Calculated properties

- AgAl (Cmmm), at 10 GPa: DFT-r2SCAN maximum first-shell bond length around silver 2.837 Å, volumetric strain -8.088 %
- W₆Ag (Fmmm), +1.6% biaxial strain in the (100) plane: DFT-PBEsol maximum first-shell bond length around silver 3.322 Å, out-of-plane strain ε⊥ for the (100) orientation -1.296 %
- LiAgS₂ (Pnnm), -0.75% uniaxial strain along [001]: DFT-PBEsol maximum first-shell bond length around silver 2.386 Å, strain averaged over the two transverse directions 0.313 %
- AuAg₂Bi₂ (Cmce), -1.2% biaxial strain in the (100) plane: DFT-r2SCAN maximum first-shell bond length around silver 3.039 Å, out-of-plane strain ε⊥ for the (100) orientation 1.275 %
- AgIn (C2/m), -1.2% biaxial strain in the (001) plane: DFT-r2SCAN maximum first-shell bond length around silver 3.521 Å, out-of-plane strain ε⊥ for the (001) orientation 0.800 %
- Ag₂PbSnS₄ (C2/m), -0.8% uniaxial strain along [100]: DFT-PBEsol maximum first-shell bond length around silver 2.732 Å, strain averaged over the two transverse directions 0.278 %
- AgAuS (Cmcm), +0.75% biaxial strain in the (001) plane: DFT-PBEsol maximum first-shell bond length around silver 2.415 Å
- Ag₅CuSn₂ (P2₁/m), -1.2% uniaxial strain along [001]: DFT-PBEsol maximum first-shell bond length around silver 3.023 Å, strain averaged over the two transverse directions 0.442 %
- AgCu5Sn2 (Pm), +0.75% uniaxial strain along [100]: DFT (LDA) maximum first-shell bond length around silver 2.949 Å, strain averaged over the two transverse directions -0.284 %
- AuAgSn₈ (C222), +0.75% biaxial strain in the (001) plane: DFT-PBEsol maximum first-shell bond length around silver 2.903 Å, out-of-plane strain ε⊥ for the (001) orientation -0.892 %
- Ag₂H₂PCl (Amm2): PBE+D3(BJ) maximum first-shell bond length around silver 2.981 Å
- Cs2Ag4Cl4IBr (Pm), -1.6% uniaxial strain along [001]: DFT-PBEsol maximum first-shell bond length around silver 2.910 Å, strain averaged over the two transverse directions 0.413 %
- InAg₃O₂ (Cmme): DFT-r2SCAN maximum first-shell bond length around silver 2.107 Å
- W₃Ag (P2/m), +1% biaxial strain in the (001) plane: DFT-PBE maximum first-shell bond length around silver 3.237 Å, out-of-plane strain ε⊥ for the (001) orientation -1.212 %
- Ag₂Al₂SeS₃ (C2), -1.5% biaxial strain in the (001) plane: DFT-PBEsol maximum first-shell bond length around silver 2.625 Å, out-of-plane strain ε⊥ for the (001) orientation 1.792 %
- Ag₂PdSn (Pm), +1.6% uniaxial strain along [100]: DFT-PBE maximum first-shell bond length around silver 3.229 Å, strain averaged over the two transverse directions -0.526 %
- Co₂AgPd (P2/m), +0.5% uniaxial strain along [001]: DFT-PBEsol maximum first-shell bond length around silver 2.666 Å, strain averaged over the two transverse directions -0.160 %
- AgNbO₃ (Cmcm): DFT-PBEsol maximum first-shell bond length around silver 2.905 Å
- Ag7In5 (Imm2), +0.8% uniaxial strain along [100]: DFT-PBEsol maximum first-shell bond length around silver 3.169 Å, strain averaged over the two transverse directions -0.227 %
- Ag₃CuAl₈ (C222), -0.8% biaxial strain in the (001) plane: DFT-r2SCAN maximum first-shell bond length around silver 2.797 Å, out-of-plane strain ε⊥ for the (001) orientation 0.704 %
- AgIn₄AuSn₄ (C2), +1.6% biaxial strain in the (010) plane: DFT-PBEsol maximum first-shell bond length around silver 2.890 Å, out-of-plane strain ε⊥ for the (010) orientation -2.291 %
- Ag₆InSn (Pmm2), +0.5% biaxial strain in the (100) plane: DFT-r2SCAN maximum first-shell bond length around silver 3.105 Å
- Ag₃Sb (Pmm2), +2% uniaxial strain along [001]: DFT-r2SCAN maximum first-shell bond length around silver 3.243 Å, strain averaged over the two transverse directions -0.825 %
- K₄AgAuSbAs (Cm), +1.5% biaxial strain in the (001) plane: DFT-PBEsol maximum first-shell bond length around silver 2.674 Å, out-of-plane strain ε⊥ for the (001) orientation -1.247 %